Task: estimate the LDA result for Pr-substituted polar orthorhombic Hf$_{0.5}$Zr$_{0.5}$O$_{2}$ with Pr on 6.25% of cation sites and 1.56% of the O sites vacant to compensate it (no applied stress, one quasirandom Hf$_{15}$Zr$_{15}$Pr$_{2}$O$_{63}$ supercell, single-domain homogeneous reversal by way of the T phase (P4_2/nmc)) (remark: the same calculation in r2SCAN+rVV10 missed its lab check; the tetragonal structure is distorted; real films switch at far lower fields).
Answer: E$_{c}$,int from the path's maximum slope, forward direction 15.0 MV/cm and backward-switching intrinsic E$_{c}$, from the steepest gradient of the energy–polarization path 10.7 MV/cm

Task: estimate the LDA result for the polar Pca2₁ phase of Hf$_{0.5}$Zr$_{0.5}$O$_{2}$ with 12.5 cat.% Ti (film orientation (111), biaxial strain 0%, one Hf$_{14}$Zr$_{14}$Ti$_{4}$O$_{64}$ SQS, switching path: uniform, via tetragonal) (remark: the same calculation in r2SCAN+rVV10 missed its lab check; the tetragonal structure is distorted; real films switch at far lower fields).
Answer: E$_{c}$,int from the path's maximum slope, forward direction 10.3 MV/cm and backward-switching intrinsic E$_{c}$, from the steepest gradient of the energy–polarization path 14.8 MV/cm

Q: What does GGA-PBEsol give for polar orthorhombic (Pca21) HfO$_{2}$ with Y on 6.25% of the cation sites and W on 3.12% of the cation sites (σ = 0, one Hf$_{29}$Y$_{2}$WO$_{64}$ SQS supercell, coherent polarization reversal with polar/spacer layer exchange) (remark: the same calculation in r2SCAN+rVV10 missed its lab check; another path to the same state is lower; real films switch at far lower fields)?
A: The E$_{c}$,int from the path's maximum slope, forward direction is 13.2 MV/cm and the backward-switching intrinsic E$_{c}$, from the steepest gradient of the energy–polarization path is 14.4 MV/cm.

Task: estimate the r2SCAN+rVV10 result for wurtzite ZnO with Be on 25% of the cation sites ((0001) film at +2% biaxial strain, one quasi-random Zn36Be12O48 cell, uniform polarization reversal through the layered hexagonal structure) (remark: this method missed its lab check; real films switch at far lower fields).
Answer: E$_{c}$,int from the path's maximum slope, forward direction 25.1 MV/cm and backward-switching intrinsic E$_{c}$, from the steepest gradient of the energy–polarization path 26.6 MV/cm

Q: What does LDA give for Gd-substituted polar orthorhombic HfO$_{2}$ with Gd on 6.25% of cation sites and 1.56% of the O sites vacant to compensate it ((111)-oriented film at -1% epitaxial strain, biaxial, one Hf$_{30}$Gd$_{2}$O$_{63}$ special quasirandom structure, uniform switching in which polar layers become spacers and vice versa) (remark: the same calculation in r2SCAN+rVV10 missed its lab check; real films switch at far lower fields)?
A: The E$_{c}$,int from the path's maximum slope, forward direction is 13.2 MV/cm and the backward-switching intrinsic E$_{c}$, from the steepest gradient of the energy–polarization path is 9.8 MV/cm.

Q: What does LDA give for La-substituted polar orthorhombic ZrO$_{2}$ with La on 6.25% of cation sites and 1.56% of the O sites vacant to compensate it (film orientation (111), biaxial strain +2%, one Zr$_{30}$La$_{2}$O$_{63}$ SQS, switching path: uniform, via tetragonal) (remark: the same calculation in r2SCAN+rVV10 missed its lab check; the tetragonal structure is distorted; real films switch at far lower fields)?
A: The E$_{c}$,int from the path's maximum slope, forward direction is 12.3 MV/cm and the backward-switching intrinsic E$_{c}$, from the steepest gradient of the energy–polarization path is 5.3 MV/cm.

Task: estimate the GGA-PBEsol result for polar orthorhombic (Pca21) Hf0.5Zr0.5O2 with Sr on 6.25% of the cation sites and W on 6.25% of the cation sites (stress-free, one quasi-random Hf14Zr14Sr2W2O64 cell, uniform polarization reversal through the tetragonal structure) (remark: the same calculation in r2SCAN+rVV10 missed its lab check; real films switch at far lower fields).
Answer: E$_{c}$,int from the path's maximum slope, forward direction 7.2 MV/cm and backward-switching intrinsic E$_{c}$, from the steepest gradient of the energy–polarization path 8.0 MV/cm

Q: What does r2SCAN+rVV10 give for polar orthorhombic (Pca21) HfO$_{2}$ with Ba on 3.12% of the cation sites and Mo on 3.12% of the cation sites (no applied stress, one quasirandom Hf$_{30}$BaMoO$_{64}$ supercell, single-domain homogeneous reversal by way of the T phase (P4_2/nmc)) (remark: this method missed its lab check; real films switch at far lower fields)?
A: The E$_{c}$,int from the path's maximum slope, forward direction is 12.7 MV/cm and the backward-switching intrinsic E$_{c}$, from the steepest gradient of the energy–polarization path is 12.8 MV/cm.